Computed values

Calculations on zinc hopping between interstitial positions in zinc-blende GaP (F-43m) (path: the lowest for long-range travel, charge +2) with HSE (remark: not checked against measurements) yield a migration barrier of 0.66 eV, a migration volume (positive if pressure raises the barrier) of 0.0 Å³, a slope of the migration barrier with tensile biaxial strain in the (001) plane of 0 meV/%, a slope of the migration barrier with tensile strain under uniaxial stress along [110] (minimum over orientations) of -9 meV/% and a slope of the migration barrier with tensile strain under uniaxial stress along [110] (maximum over orientations) of 9 meV/%.